DFT results

According to transition-state theory on RPBE with PBEsol's prefactor, an individual Bi atom on the (110) surface of Rh (remark: the same calculation in r2SCAN+rVV10 missed its lab check on barriers) has a rate per path of hopping in the second easiest direction (25 °C) of 4.6e-08 s⁻¹, a rate per path of hopping in the second easiest direction (100 °C) of 0.00038 s⁻¹, a rate per path of hopping in the second easiest direction (250 °C) of 11 s⁻¹ and a rate per path of hopping in the second easiest direction (400 °C) of 3200 s⁻¹.
According to transition-state theory on r²SCAN+rVV10, a single Re adatom on clean AlN(10-10) (remark: this method missed its lab check on barriers; assumes that the spin changes freely along the path; functionals disagree on its spin) has a rate per path of hopping in the second easiest direction (25 °C) of 9.9e-12 s⁻¹, a rate per path of hopping in the second easiest direction (100 °C) of 7.6e-07 s⁻¹, a rate per path of hopping in the second easiest direction (250 °C) of 0.29 s⁻¹ and a rate per path of hopping in the second easiest direction (400 °C) of 350 s⁻¹.
According to transition-state theory on r²SCAN+rVV10 with PBEsol's prefactor, an individual Fe atom on the (10-10) surface of Ru (remark: this method missed its lab check on barriers; the search for paths was incomplete; the slab's magnetism may be an artefact) has a rate per path of hopping in the second easiest direction (25 °C) of 8.9e-09 s⁻¹, a rate per path of hopping in the second easiest direction (100 °C) of 0.00012 s⁻¹, a rate per path of hopping in the second easiest direction (250 °C) of 5.8 s⁻¹ and a rate per path of hopping in the second easiest direction (400 °C) of 2300 s⁻¹.
According to transition-state theory on rev-vdW-DF2, a single S adatom on clean tetragonal W2N(001) (β-Mo2N structure) (remark: the same calculation in r2SCAN+rVV10 missed its lab check on barriers; the surface is metastable, as it has a lower form) has a rate per path of hopping in the second easiest direction (25 °C) of 4.8e-16 s⁻¹, a rate per path of hopping in the second easiest direction (100 °C) of 1.9e-10 s⁻¹, a rate per path of hopping in the second easiest direction (250 °C) of 0.00044 s⁻¹ and a rate per path of hopping in the second easiest direction (400 °C) of 1.5 s⁻¹.
According to transition-state theory on rev-vdW-DF2 with r²SCAN+rVV10's prefactor, a single Ge adatom on clean NiSi(010) (Pnma setting with b as the shortest axis) (remark: the same calculation in r2SCAN+rVV10 missed its lab check on barriers; probably depends on the cell's size; the thin slab distorts; the surface is metastable, as it has a lower form) has a rate per path of hopping in the second easiest direction (25 °C) of 0.035 s⁻¹, a rate per path of hopping in the second easiest direction (100 °C) of 23 s⁻¹, a rate per path of hopping in the second easiest direction (250 °C) of 39000 s⁻¹ and a rate per path of hopping in the second easiest direction (400 °C) of 2.4e+06 s⁻¹.
According to transition-state theory on RPBE with r²SCAN+rVV10's prefactor, an individual Zn atom on the (100) surface of W (remark: the same calculation in r2SCAN+rVV10 missed its lab check on barriers) has a rate per path of hopping in the second easiest direction (25 °C) of 340 s⁻¹, a rate per path of hopping in the second easiest direction (100 °C) of 41000 s⁻¹, a rate per path of hopping in the second easiest direction (250 °C) of 9.5e+06 s⁻¹ and a rate per path of hopping in the second easiest direction (400 °C) of 1.9e+08 s⁻¹.
According to transition-state theory on PBEsol with r²SCAN+rVV10's prefactor, one Al adatom on adsorbate-free anatase TiO2(101) (remark: the same calculation in r2SCAN+rVV10 missed its lab check on barriers; the adatom is metastable, as it's lower once it enters or rearranges the surface; it lies within the top layers, so is no ordinary adatom) has a rate per path of hopping in the second easiest direction (25 °C) of 8.4e-27 s⁻¹, a rate per path of hopping in the second easiest direction (100 °C) of 8.5e-19 s⁻¹, a rate per path of hopping in the second easiest direction (250 °C) of 1.2e-09 s⁻¹ and a rate per path of hopping in the second easiest direction (400 °C) of 0.00014 s⁻¹.
At the transition-state theory on HSE06//r²SCAN+rVV10 with r²SCAN+rVV10's prefactor level, a single Ge adatom on clean GaAs(110) (remark: the same calculation in r2SCAN+rVV10 missed its lab check on barriers) shows a rate per path of hopping in the second easiest direction (25 °C) of 4.2e-05 s⁻¹, a rate per path of hopping in the second easiest direction (100 °C) of 0.095 s⁻¹, a rate per path of hopping in the second easiest direction (250 °C) of 630 s⁻¹ and a rate per path of hopping in the second easiest direction (400 °C) of 83000 s⁻¹.
According to transition-state theory on r²SCAN+rVV10, an individual Pt atom on the (211) surface of Mo (remark: this method missed its lab check on barriers; the slab's magnetism may be an artefact) has a rate per path of hopping in the second easiest direction (25 °C) of 3.1e-09 s⁻¹, a rate per path of hopping in the second easiest direction (100 °C) of 4.2e-05 s⁻¹, a rate per path of hopping in the second easiest direction (250 °C) of 2.2 s⁻¹ and a rate per path of hopping in the second easiest direction (400 °C) of 910 s⁻¹.
According to transition-state theory on r²SCAN+rVV10 with PBEsol's prefactor, an individual O atom on the (110) surface of Ir (remark: this method missed its lab check on barriers; the program warned about an electronic state; the slab's magnetism may be an artefact) has a rate per path of hopping in the second easiest direction (25 °C) of 2e-07 s⁻¹, a rate per path of hopping in the second easiest direction (100 °C) of 0.0019 s⁻¹, a rate per path of hopping in the second easiest direction (250 °C) of 66 s⁻¹ and a rate per path of hopping in the second easiest direction (400 °C) of 22000 s⁻¹.
At the transition-state theory on r²SCAN+rVV10 level, a single antimony adatom on the silicon (100)-(2×1) surface with one hydrogen atom bonded to every dimer atom (remark: this method missed its lab check on barriers; the search for paths was incomplete; a lower route may have been missed) shows a rate per path of hopping in the second easiest direction (25 °C) of 8.4e-22 s⁻¹, a rate per path of hopping in the second easiest direction (100 °C) of 4.9e-15 s⁻¹, a rate per path of hopping in the second easiest direction (250 °C) of 2.6e-07 s⁻¹ and a rate per path of hopping in the second easiest direction (400 °C) of 0.0048 s⁻¹.
At the transition-state theory on RPBE with rev-vdW-DF2's prefactor level, a single Ni atom adsorbed on the pristine β-Mo2N(001) surface (remark: the same calculation in r2SCAN+rVV10 missed its lab check on barriers) shows a rate per path of hopping in the second easiest direction (25 °C) of 0.0010 s⁻¹, a rate per path of hopping in the second easiest direction (100 °C) of 1.2 s⁻¹, a rate per path of hopping in the second easiest direction (250 °C) of 3500 s⁻¹ and a rate per path of hopping in the second easiest direction (400 °C) of 300000 s⁻¹.